DFT results

At the LDA level, α-quartz SiO2 in P3121 (+2% biaxial strain in the (0001) plane) shows a me* of 0.62 m0. Measurements on SiO2 (amorphous) find an electron mass of 0.5 m_e (film, tunnelling effective mass, thermally grown thin oxide, Fowler-Nordheim tunnelling).
At the MS2 level, half-Heusler titanium nickel tin (at 2.5 GPa) shows a me* of 0.68 m0. In the lab, TiNiSn (half-Heusler, F-43m) shows an electron mass of 1.9 m_e (polycrystal, 1.3e+19 carriers per cm³, 298 K, density-of-states, derived from Seebeck coefficient and carrier density, minor Ti6Sn5 and Sn phases, Seebeck and Hall).